Relaxed structures from a DFT study of the reaction Br* + H* → HBr (ligand's removal by adsorbed hydrogen; following HBr → Br* + H*) on bare Cu(111)

They can include metastable forms and reference structures, such as a clean host or a free molecule. Learned potentials proposed many of the starting structures, and made any amorphous part.

A slab (BrCu64H), relaxed in r2SCAN+rVV10 with the first 32 atoms held:
66
Lattice="10.07 0 0 -5.035 8.7209 0 0 0 20" pbc="T T F"
Cu 0 1.454 6
Cu 2.518 1.454 6
Cu 5.035 1.454 6
Cu 7.553 1.454 6
Cu -1.259 3.634 6
Cu 1.259 3.634 6
Cu 3.776 3.634 6
Cu 6.294 3.634 6
Cu -2.517 5.814 6
Cu 0 5.814 6
Cu 2.517 5.814 6
Cu 5.035 5.814 6
Cu -3.776 7.994 6
Cu -1.259 7.994 6
Cu 1.259 7.994 6
Cu 3.776 7.994 6
Cu 1.259 0.727 8.056
Cu 3.776 0.727 8.056
Cu 6.294 0.727 8.056
Cu 8.811 0.727 8.056
Cu 0 2.907 8.056
Cu 2.517 2.907 8.056
Cu 5.035 2.907 8.056
Cu 7.552 2.907 8.056
Cu -1.259 5.087 8.056
Cu 1.259 5.087 8.056
Cu 3.776 5.087 8.056
Cu 6.294 5.087 8.056
Cu -2.518 7.267 8.056
Cu 0 7.267 8.056
Cu 2.518 7.267 8.056
Cu 5.035 7.267 8.056
Cu 2.515 0.001 10.088
Cu 5.029 0.012 10.1
Cu 7.541 0.012 10.109
Cu 10.067 0.001 10.096
Cu 1.257 2.182 10.092
Cu 3.781 2.196 10.132
Cu 6.284 2.185 10.069
Cu 8.793 2.18 10.111
Cu -0.006 4.365 10.094
Cu 2.519 4.367 10.11
Cu 5.031 4.36 10.128
Cu 7.538 4.359 10.11
Cu -1.263 6.547 10.083
Cu 1.268 6.535 10.115
Cu 3.771 6.535 10.108
Cu 6.274 6.536 10.118
Cu 2.505 1.439 12.124
Cu -0.008 1.456 12.132
Cu -1.247 3.647 12.136
Cu 1.224 3.619 12.113
Cu -2.506 5.819 12.125
Cu -0.023 5.82 12.128
Cu -3.773 8.01 12.128
Cu -1.266 7.999 12.126
Cu 1.241 7.989 12.126
Cu 3.771 8.031 12.107
Cu 5.044 1.442 12.179
Cu 7.543 1.46 12.19
Cu 3.746 3.597 12.175
Cu 6.32 3.611 12.164
Cu 2.471 5.841 12.174
Cu 5.076 5.842 12.176
H 6.288 2.177 13.138
Br 3.784 5.095 14.163

A slab (BrCu64H), relaxed in r2SCAN+rVV10 with the first 32 atoms held:
66
Lattice="10.07 0 0 -5.035 8.7209 0 0 0 20" pbc="T T F"
Cu 0 1.454 6
Cu 2.518 1.454 6
Cu 5.035 1.454 6
Cu 7.553 1.454 6
Cu -1.259 3.634 6
Cu 1.259 3.634 6
Cu 3.776 3.634 6
Cu 6.294 3.634 6
Cu -2.517 5.814 6
Cu 0 5.814 6
Cu 2.517 5.814 6
Cu 5.035 5.814 6
Cu -3.776 7.994 6
Cu -1.259 7.994 6
Cu 1.259 7.994 6
Cu 3.776 7.994 6
Cu 1.259 0.727 8.056
Cu 3.776 0.727 8.056
Cu 6.294 0.727 8.056
Cu 8.811 0.727 8.056
Cu 0 2.907 8.056
Cu 2.517 2.907 8.056
Cu 5.035 2.907 8.056
Cu 7.552 2.907 8.056
Cu -1.259 5.087 8.056
Cu 1.259 5.087 8.056
Cu 3.776 5.087 8.056
Cu 6.294 5.087 8.056
Cu -2.518 7.267 8.056
Cu 0 7.267 8.056
Cu 2.518 7.267 8.056
Cu 5.035 7.267 8.056
Cu 2.512 0.003 10.094
Cu 5.03 0.003 10.093
Cu 7.546 0.019 10.113
Cu 10.061 0.004 10.097
Cu 1.251 2.185 10.097
Cu 3.772 2.195 10.107
Cu 6.291 2.197 10.128
Cu 8.799 2.186 10.112
Cu -0.021 4.355 10.114
Cu 2.523 4.364 10.098
Cu 5.046 4.354 10.094
Cu 7.536 4.354 10.129
Cu -1.264 6.542 10.093
Cu 1.257 6.541 10.085
Cu 3.776 6.533 10.097
Cu 6.279 6.536 10.106
Cu 0.019 1.442 12.118
Cu 5 1.422 12.115
Cu 2.509 1.458 12.134
Cu 1.273 3.639 12.119
Cu 0.001 5.831 12.126
Cu 2.493 5.829 12.123
Cu -2.509 5.859 12.114
Cu -3.786 7.998 12.134
Cu -1.27 7.999 12.134
Cu 1.243 7.983 12.126
Cu 3.778 7.979 12.118
Cu 7.541 1.405 12.173
Cu 3.762 3.643 12.175
Cu -1.224 3.665 12.175
Cu 6.25 3.657 12.244
Cu 5.022 5.823 12.175
H 4.953 4.407 13.14
Br 7.721 2.808 14.191

A slab (BrCu64H), relaxed in r2SCAN+rVV10 with the first 32 atoms held:
66
Lattice="10.07 0 0 -5.035 8.7209 0 0 0 20" pbc="T T F"
Cu 0 1.454 6
Cu 2.518 1.454 6
Cu 5.035 1.454 6
Cu 7.553 1.454 6
Cu -1.259 3.634 6
Cu 1.259 3.634 6
Cu 3.776 3.634 6
Cu 6.294 3.634 6
Cu -2.517 5.814 6
Cu 0 5.814 6
Cu 2.517 5.814 6
Cu 5.035 5.814 6
Cu -3.776 7.994 6
Cu -1.259 7.994 6
Cu 1.259 7.994 6
Cu 3.776 7.994 6
Cu 1.259 0.727 8.056
Cu 3.776 0.727 8.056
Cu 6.294 0.727 8.056
Cu 8.811 0.727 8.056
Cu 0 2.907 8.056
Cu 2.517 2.907 8.056
Cu 5.035 2.907 8.056
Cu 7.552 2.907 8.056
Cu -1.259 5.087 8.056
Cu 1.259 5.087 8.056
Cu 3.776 5.087 8.056
Cu 6.294 5.087 8.056
Cu -2.518 7.267 8.056
Cu 0 7.267 8.056
Cu 2.518 7.267 8.056
Cu 5.035 7.267 8.056
Cu 2.515 0.001 10.092
Cu 5.032 0.002 10.09
Cu 7.545 0.02 10.109
Cu 10.062 0.004 10.096
Cu 1.252 2.184 10.096
Cu 3.77 2.197 10.113
Cu 6.283 2.195 10.109
Cu 8.808 2.18 10.084
Cu -0.023 4.354 10.11
Cu 2.525 4.362 10.106
Cu 5.044 4.355 10.14
Cu 7.534 4.362 10.109
Cu -1.262 6.542 10.089
Cu 1.257 6.54 10.09
Cu 3.779 6.533 10.106
Cu 6.276 6.537 10.113
Cu 0.009 1.448 12.122
Cu 2.502 1.443 12.128
Cu 5.017 1.417 12.112
Cu 1.236 3.633 12.119
Cu -2.496 5.846 12.111
Cu -0.005 5.817 12.13
Cu 2.485 5.833 12.119
Cu -3.777 8.012 12.129
Cu -1.262 7.995 12.131
Cu 1.252 7.996 12.13
Cu 3.765 8.013 12.117
Cu 7.556 1.448 12.177
Cu -1.255 3.63 12.177
Cu 3.735 3.608 12.174
Cu 6.316 3.618 12.242
Cu 5.038 5.862 12.175
H 7.618 2.869 13.134
Br 4.852 4.468 14.194

A slab (BrCu64H), relaxed in r2SCAN+rVV10 with the first 32 atoms held:
66
Lattice="10.07 0 0 -5.035 8.7209 0 0 0 20" pbc="T T F"
Cu 0 1.454 6
Cu 2.518 1.454 6
Cu 5.035 1.454 6
Cu 7.552 1.454 6
Cu -1.259 3.634 6
Cu 1.259 3.634 6
Cu 3.776 3.634 6
Cu 6.294 3.634 6
Cu -2.518 5.814 6
Cu 0 5.814 6
Cu 2.518 5.814 6
Cu 5.035 5.814 6
Cu -3.776 7.994 6
Cu -1.259 7.994 6
Cu 1.259 7.994 6
Cu 3.776 7.994 6
Cu 1.259 0.727 8.056
Cu 3.776 0.727 8.056
Cu 6.294 0.727 8.056
Cu 8.811 0.727 8.056
Cu 0 2.907 8.056
Cu 2.518 2.907 8.056
Cu 5.035 2.907 8.056
Cu 7.552 2.907 8.056
Cu -1.259 5.087 8.056
Cu 1.259 5.087 8.056
Cu 3.776 5.087 8.056
Cu 6.294 5.087 8.056
Cu -2.518 7.267 8.056
Cu 0 7.267 8.056
Cu 2.518 7.267 8.056
Cu 5.035 7.267 8.056
Cu 5.031 0.002 10.089
Cu 7.546 0.024 10.111
Cu 1.253 2.188 10.096
Cu 3.771 2.185 10.089
Cu 6.286 2.185 10.083
Cu 8.805 2.181 10.081
Cu -2.525 4.376 10.108
Cu -0.02 4.354 10.118
Cu 2.511 4.366 10.092
Cu 5.047 4.364 10.133
Cu -1.273 6.539 10.112
Cu 1.255 6.545 10.085
Cu 3.78 6.536 10.108
Cu 6.286 6.543 10.119
Cu -2.534 8.717 10.115
Cu 5.037 8.714 10.111
Cu 0.003 1.464 12.112
Cu 2.513 1.473 12.129
Cu 5.011 1.451 12.118
Cu 1.251 3.64 12.13
Cu 3.756 3.628 12.123
Cu 0.009 5.817 12.127
Cu 2.494 5.816 12.126
Cu -1.237 8.015 12.121
Cu 1.251 8 12.129
Cu 3.74 8.014 12.115
Cu 7.544 1.459 12.183
Cu -1.257 3.626 12.176
Cu 6.287 3.605 12.169
Cu -2.486 5.822 12.166
Cu 4.989 5.8 12.175
Cu -3.785 8.038 12.179
H 7.55 2.914 13.118
Br 6.281 6.529 14.174

A slab (BrCu64H), relaxed in r2SCAN+rVV10 with the first 32 atoms held:
66
Lattice="10.07 0 0 -5.035 8.7209 0 0 0 22.5" pbc="T T F"
Cu 0 1.454 6
Cu 2.518 1.454 6
Cu 5.035 1.454 6
Cu 7.552 1.454 6
Cu -1.259 3.634 6
Cu 1.259 3.634 6
Cu 3.776 3.634 6
Cu 6.294 3.634 6
Cu -2.518 5.814 6
Cu 0 5.814 6
Cu 2.518 5.814 6
Cu 5.035 5.814 6
Cu -3.776 7.994 6
Cu -1.259 7.994 6
Cu 1.259 7.994 6
Cu 3.776 7.994 6
Cu 1.259 0.727 8.056
Cu 3.776 0.727 8.056
Cu 6.294 0.727 8.056
Cu 8.811 0.727 8.056
Cu 0 2.907 8.056
Cu 2.518 2.907 8.056
Cu 5.035 2.907 8.056
Cu 7.552 2.907 8.056
Cu -1.259 5.087 8.056
Cu 1.259 5.087 8.056
Cu 3.776 5.087 8.056
Cu 6.294 5.087 8.056
Cu -2.518 7.267 8.056
Cu 0 7.267 8.056
Cu 2.518 7.267 8.056
Cu 5.035 7.267 8.056
Cu 5.03 0.002 10.089
Cu 7.546 0.023 10.111
Cu 1.252 2.189 10.095
Cu 3.77 2.185 10.089
Cu 6.285 2.185 10.083
Cu 8.804 2.181 10.08
Cu -2.527 4.377 10.108
Cu -0.021 4.353 10.118
Cu 2.51 4.367 10.092
Cu 5.047 4.366 10.133
Cu -1.274 6.54 10.112
Cu 1.255 6.544 10.085
Cu 3.78 6.536 10.107
Cu 6.285 6.543 10.118
Cu -2.534 8.717 10.114
Cu 5.035 8.715 10.111
Cu 5.011 1.45 12.117
Cu 0.003 1.464 12.112
Cu 2.513 1.473 12.129
Cu 1.251 3.64 12.131
Cu 3.756 3.628 12.124
Cu 0.008 5.817 12.128
Cu 2.494 5.817 12.125
Cu -1.237 8.015 12.118
Cu 1.251 8 12.129
Cu 3.738 8.014 12.113
Cu 7.544 1.459 12.184
Cu -1.259 3.624 12.178
Cu 6.286 3.604 12.168
Cu -2.487 5.821 12.165
Cu 4.989 5.801 12.174
Cu -3.786 8.038 12.179
H 7.548 2.915 13.12
Br 6.283 6.527 14.176
